Q: What does r2SCAN+rVV10 give for the reaction GaCl3(g) + H* → GaCl2* + HCl(g) (exchange with a surface group; the two bonds swap partners) at a surface Si atom on Si(001)-(2×1)-H surface (2.36 nm² cell)?
A: The zero-point correction to the activation barrier (from the adsorbed state) is -0.10 eV, the zero-point correction to the transition-state energy (relative to the separated reactants) is -0.09 eV, the zero-point correction to the adsorption energy before reaction is 0.01 eV and the zero-point correction to the reaction energy (from the separated reactants to the separated products) is -0.04 eV.

Task: estimate the r2SCAN+rVV10 result for the reaction O-SiH2I* + NH3 → O-SiH2(NH2)* + HI (co-reactant's ligand exchange; following O-H* + SiH2I2 → O-SiH2I* + HI; the grafted Si is bonded to one O of the surface) on low-cristobalite SiO2(101) with 4.9 single silanol groups per square nanometre (1.63 nm² cell) (remark: the saddle covers only part of the step).
Answer: zero-point correction to the activation barrier (from the adsorbed state) 0.07 eV and zero-point correction to the transition-state energy (relative to the separated reactants) 0.17 eV

Task: estimate the r2SCAN+rVV10 result for the reaction SiH2Cl2(g) → SiH2Cl* + Cl* (dissociative adsorption; SiH2Cl goes to the Ge atom and Cl to the Si atom) at two neighbouring rebonded atoms at a step's foot (bare Si and bare Ge) on stepped silicon (001)-(2×1) surface, rebonded SB edge structure, all other surface sites capped by H (4.73 nm² cell).
Answer: zero-point correction to the activation barrier (from the adsorbed state) -0.01 eV, zero-point correction to the transition-state energy (relative to the separated reactants) -0.01 eV, zero-point correction to the adsorption energy before reaction 0.01 eV and zero-point correction to the reaction energy (from the separated reactants to the product) 0.02 eV

Task: estimate the r2SCAN+rVV10 result for the reaction H2(g) + Cl* → H* + HCl(g) (exchange with a surface group; the two bonds swap partners) at a surface C atom on otherwise H-saturated 4H-SiC(000-1) (a neighbouring C bears H, 0.98 nm² cell).
Answer: zero-point correction to the activation barrier (from the adsorbed state) -0.02 eV, zero-point correction to the transition-state energy (relative to the separated reactants) 0.04 eV, zero-point correction to the adsorption energy before reaction 0.05 eV and zero-point correction to the reaction energy (from the separated reactants to the separated products) 0.16 eV

Task: estimate the r2SCAN+rVV10 result for the etch step (*N)SiF3 + HCl(g) → *NH + SiClF3(g) (HCl breaking the last Si-N back bond; once the site has reacted with 2 HF) on a-Si3N4 with 4.3 NH2/nm² and 4.3 NH/nm² (at the Si that starts bonded to F at 1.58, F at 1.58, F at 1.58 and N at 1.67 Å, whose 1.67 Å bond breaks, 1.16 nm² cell) (remark: one patch of a glass that a learned potential made; one site of one small amorphous model; the surface is metastable, as it has a lower form).
Answer: zero-point correction to the activation barrier (from the adsorbed state) 0.10 eV, zero-point correction to the transition-state energy (relative to the separated reactants) 0.15 eV and zero-point correction to the adsorption energy before reaction 0.04 eV

Q: What does r2SCAN+rVV10 give for the reaction O-H* + MoO2Cl2 → O-MoO2Cl* + HCl (first ligand exchange) on hydroxylated h-La2O3(0001) with 10.0 OH/nm² (1.20 nm² cell) (remark: the saddle covers only a later part of the step; the saddle may be that of another motion)?
A: The zero-point correction to the activation barrier (from the start of the path) is -0.15 eV and the zero-point correction to the transition-state energy (relative to the separated reactants) is -0.09 eV.

Task: estimate the r2SCAN+rVV10 result for the reaction N2H4(g) → NH2* + NH2* (dissociative adsorption; NH2 goes to the N rest atom and NH2 to the Ga adatom) at an adatom and the nearest rest atom (bare Ga and bare N) on clean GaN(000-1) with a 2×2 Ga-adatom reconstruction (1.05 nm² cell).
Answer: zero-point correction to the activation barrier (from the adsorbed state) -0.09 eV, zero-point correction to the transition-state energy (relative to the separated reactants) 0.00 eV, zero-point correction to the adsorption energy before reaction 0.10 eV and zero-point correction to the reaction energy (from the separated reactants to the product) 0.01 eV

Q: What does r2SCAN+rVV10 give for the reaction SiH2Cl2 → SiH2Cl* + Cl* (dissociative adsorption) on uncovered Mo(110) surface (1.12 nm² cell)?
A: The zero-point correction to the activation barrier (from the adsorbed state) is -0.02 eV, the zero-point correction to the transition-state energy (relative to the separated reactants) is -0.07 eV, the zero-point correction to the adsorption energy before reaction is -0.05 eV and the zero-point correction to the reaction energy (from the separated reactants to the product) is -0.08 eV.